Mn<sub>3</sub>PtS<sub>8</sub> (space group R-3m), sheet, 2 layers thick by DFT-r2SCAN → magnetic moment per atom 0.8 Bohr magnetons per atom
iron digermanide (space group I4/mcm), Pt replacing Fe, 1 of 8 replaced by DFT-r2SCAN → a 5.918 Å, c-axis lattice parameter 5.008 Å, ⟨d⟩ from the doped site to its 10 NNs 2.636 Å, change in cell volume per atom 1.744 %
PtRhVW (space group Pmmm), Cu replacing Pt, 1 of 8 replaced by rVV10 → DOS near E<sub>F</sub> (about ±0.4 eV) 0.693 states/eV per atom
CuGaU (space group P6<sub>3</sub>/mmc), (10-10) surface plane, 4.0 Å thin film by PBEsol+SOC → γ<sub>surf</sub> 1.6 J m⁻²
Ca<sub>4</sub>IrPt (space group C2/c) by SevenNet-l3i5 (machine-learned potential) → enthalpy of formation -0.6 eV/atom
AlFeMnW (space group F-43m) by MACE-MPA-0 (machine-learned potential) → enthalpy of formation -0.2 eV/atom
Ba<sub>2</sub>PtSi (space group R3m), neutral missing Pt atom, vs. pure elements, 28 atoms/cell by r2SCAN+SOC (remark: doubtful: it includes the strain energy of another functional's geometry) → formation energy 2.3 eV
orthorhombic zinc germanium nitride (space group Pna2<sub>1</sub>) by optB88-vdW → calculated widest gap in the density of states around E<sub>F</sub> 1.953 eV, calculated E<sub>gap</sub> (HOMO-LUMO) 1.953 eV; vs experiment: band gap 3.4 eV (direct)
Ge<sub>4</sub>TaZr<sub>5</sub> (space group P4/m), neutral interstitial Ge, vs. pure elements, 30 atoms/cell by vdW-DF-C09 (remark: doubtful: it includes the strain energy of another functional's geometry) → formation energy -0.1 eV
S<sub>7</sub>SeVW<sub>3</sub> (space group Pm), neutral missing S atom (site 2 of 7), periodic cell with 24 atoms by vdW-DF-cx → DOS near E<sub>F</sub> (about ±0.4 eV) 0.336 states/eV per atom
AgLa<sub>4</sub>Mg<sub>3</sub> (space group P4/mmm), neutral missing Ag atom, periodic cell with 32 atoms by r2SCAN+SOC → DOS near E<sub>F</sub> (about ±0.4 eV) 1.039 states/eV per atom
Cd<sub>4</sub>MgSe<sub>2</sub>Te<sub>3</sub> (space group Cm), (010) surface plane, 8.9 Å thin film by HISS → calculated smallest direct gap 2.709 eV
Ru<sub>2</sub>ScZr (space group Fm-3m) by r2SCAN+rVV10 → calculated band gap E<sub>g</sub> 0.0 eV
CsTlTcFCl5 (space group Imm2) by DFT-r2SCAN (remark: doubtful: the average over energy may be far from the value at the Fermi level itself, and can even change the other way) → DOS near E<sub>F</sub> (about ±0.4 eV) 0.884 states/eV per atom
Bi<sub>6</sub>Ca<sub>8</sub>Sr (space group R-3) by DFT-PBEsol → stiffness matrix element C13 28.28 GPa, stiffness matrix element C33 21.67 GPa, stiffness matrix element C44 22.84 GPa, ν<sub>VRH</sub> 0.318, longitudinal sound velocity v<sub>l</sub> (polycrystalline) 2.649 km s⁻¹, polycrystalline transverse sound velocity 1.369 km s⁻¹
LiMg2InSe4 (space group Ama2) by DFT-PBEsol → electron effective mass m* 0.16 m₀
AlTi<sub>2</sub>Zn (space group P4/mmm), neutral missing Al atom, periodic cell with 32 atoms by r2SCAN+D3(BJ) → DOS near E<sub>F</sub> (about ±0.4 eV) 0.908 states/eV per atom
rhombohedral BiAlO3 (space group R3c), Cu substituting for Bi, 1 in 8 by vdW-DF-cx (remark: doubtful: it includes the strain energy of another functional's geometry) → substitution energy E<sub>sub</sub> 3.9 eV
Au<sub>5</sub>Co, (101) film, parent-cubic {331} orientation, thickness of about 11 Å, with replacement of the outermost gold by nickel by DFT-HSE06 → calculated band gap E<sub>g</sub> 0.0 eV
Ag<sub>2</sub>F<sub>8</sub>Sb (space group C2/m), (100) surface plane, 10.0 Å thin film by PBEsol+D3(BJ) (remark: doubtful: it includes the strain energy of another functional's geometry) → γ<sub>surf</sub> 0.3 J m⁻²
BiLa<sub>3</sub>Se<sub>2</sub> (space group P-3m1), (10-10) surface plane, 11.4 Å thin film by SCAN+rVV10 → E<sub>vac</sub> − E<sub>F</sub> 3.0 eV
CaRu4Ge6 (space group I-42m), (100) surface, 9.7 Å film by DFT-PBEsol → E<sub>vac</sub> − E<sub>F</sub> 4.1 eV
CaCu2Al (space group P63/mmc), (10-10) surface, 7.3 Å film by N12 (remark: doubtful: it includes the strain energy of another functional's geometry) → γ<sub>surf</sub> 1.4 J m⁻²
La<sub>6</sub>S<sub>2</sub>SeTe<sub>3</sub> (space group C2/m), (010) surface plane, 6.4 Å thin film by DFT-PBEsol → E<sub>vac</sub> − E<sub>F</sub> 2.6 eV
Cu<sub>2</sub>MgZn<sub>4</sub> (space group R-3m), (0001) surface plane, 6.2 Å thin film by mBEEF → calculated band gap E<sub>g</sub> 0.0 eV
CuGe<sub>2</sub>MnSr (space group I-4m2), (100) surface plane, 4.2 Å thin film by HISS → calculated band gap E<sub>g</sub> 0.0 eV
InO<sub>2</sub>Ti<sub>4</sub>Zn (space group P-6m2), Mn replacing Ti (site 1 of 2), 1 of 16 replaced by DFT-HSE06 (remark: doubtful: the cells may be in different spin or electronic states, so their differences needn't come from the stated change) → DOS near E<sub>F</sub> (about ±0.4 eV) 0.315 states/eV per atom
hafnium germanate (space group I4<sub>1</sub>/a), Mn replacing Ge, 1 of 4 replaced by WC → net spin magnetic moment per cell 3 μ_B, highest spin moment of any atom 2.624 μ_B
HfPd6In (space group P4/mmm) by SOGGA (remark: doubtful: the average over energy may be far from the value at the Fermi level itself, and can even change the other way) → DOS near E<sub>F</sub> (about ±0.4 eV) 0.493 states/eV per atom
AlFeHfRh (space group F-43m), (110) surface plane, 8.6 Å thin film by DFT-PBEsol → E<sub>vac</sub> − E<sub>F</sub> 4.5 eV
Mn<sub>2</sub>S<sub>6</sub>Ta, Se replacing S (next to 2 Mn and 1 Ta) in a sheet, 1 of 18 replaced by AM05 → DOS near E<sub>F</sub> (about ±0.4 eV) 0.411 states/eV per atom, electron spin polarization in an energy window around E<sub>F</sub> -46.75 %, net spin magnetic moment per cell 14.62 μ_B, highest spin moment of any atom 2.491 μ_B
BiIn<sub>3</sub>Se (space group P2<sub>1</sub>/m) by DFT-PBEsol → Hill shear modulus 11.97 GPa, Young's modulus (Voigt–Reuss–Hill average) 31.04 GPa, ν<sub>VRH</sub> 0.296, longitudinal sound velocity v<sub>l</sub> (polycrystalline) 2.390 km s⁻¹, polycrystalline transverse sound velocity 1.286 km s⁻¹, elastic Debye temperature θ<sub>D</sub> 139.1 K